First-principles data

GGA-PBE predicts that an ordered W0.5Mo0.5(100) slab [Cmmm, #65] (d_slab = 11.0 Å) has a density of states N(E) averaged over approximately EF ± 0.2 eV of 0.872 states/eV per atom.
GGA-PBE gives an InAgY(110) slab [I4mm, #107] (d_slab = 12.4 Å) a density of states N(E) averaged over approximately EF ± 0.2 eV of 0.697 states/eV per atom.
GGA-PBE predicts that an YSi2(11-20) slab [P6/mmm, #191] (d_slab = 4.1 Å) has a density of states N(E) averaged over approximately EF ± 0.2 eV of 0.833 states/eV per atom.
GGA-PBE predicts that a TaTiSi2(11-20) slab [P-6m2, #187] (d_slab = 7.3 Å) has a density of states N(E) averaged over approximately EF ± 0.2 eV of 0.741 states/eV per atom.
GGA-PBE gives a Sn2NaAs2(11-20) slab [R-3m, #166] (d_slab = 8.1 Å) a density of states N(E) averaged over approximately EF ± 0.2 eV of 0.605 states/eV per atom.
GGA-PBE gives a TiSi(010) slab [Cmmm, #65] (d_slab = 10.3 Å) a density of states N(E) averaged over approximately EF ± 0.2 eV of 0.704 states/eV per atom.
GGA-PBE gives a CrB-type SrSi(001) slab (d_slab = 6.1 Å) a density of states N(E) averaged over approximately EF ± 0.2 eV of 1.081 states/eV per atom.
GGA-PBEsol predicts that a thin film exposing the (010) face of NiPtSi2 (~12 Å thick, indexed on the ordered crystal's axes, outermost Pt replaced by Pd) has a density of states N(E) averaged over approximately EF ± 0.2 eV of 0.463 states/eV per atom.
GGA-PBEsol gives a hexagonal close-packed Ti(0001) slab (d_slab = 4.6 Å) a density of states N(E) averaged over approximately EF ± 0.2 eV of 2.027 states/eV per atom.
r²SCAN predicts that an ordered W0.5Mo0.5N(100) slab [Imm2, #44] (d_slab = 5.7 Å) (remark: doubtful) has a density of states N(E) averaged over approximately EF ± 0.2 eV of 0.270 states/eV per atom.
BLYP gives NiLiOS [P3m1, #156] a density of states N(E) averaged over approximately EF ± 0.2 eV of 0.667 states/eV per atom and a mean Fermi speed of 2.573 10⁵ m/s.
LDA gives an ordered Zr0.5Ti0.5Si(100) slab [Pmn2_1, #31] (d_slab = 9.2 Å) a density of states N(E) averaged over approximately EF ± 0.2 eV of 0.542 states/eV per atom.